DFT results

DFT-r2SCAN gives B4 V1 W1 (Pmma) (2/2 superlattice) an average nearest-neighbor distance around W (CN = 12) of 2.362 Å.